Calculated properties

formula & symmetry & method & R(450 nm) [%] & R(550 nm) [%] & R(633 nm) [%] & R(650 nm) [%] \\
\hline
Mg4Ir2B3 & C2/m, No. 12 & DFT-r2SCAN & 34 & 35 & 40 & 41 \\
Y4Pt3Ga & Pmm2, No. 25 & DFT-r2SCAN & 46 & 45 & 52 & 55 \\
CeZnGe & P63/mmc, No. 194 & DFT-r2SCAN & 47 & 47 & 51 & 51 \\
Hg5Te4S & R3m, No. 160 & r2SCAN+rVV10 & 32 & 38 & 39 & 38 \\
RhPtCuGa & F-43m, No. 216 & DFT-r2SCAN & 50 & 56 & 56 & 54 \\
IrPd3Pt4 & I4/mmm, No. 139 & DFT-r2SCAN & 72 & 76 & 78 & 78 \\
PdPt3Zn4 & I4/mmm & DFT-r2SCAN & 51 & 57 & 60 & 61 \\
La8AsTe4S3 & R-3m, No. 166 & r2SCAN+rVV10 & 22 & 16 & 17 & 22 \\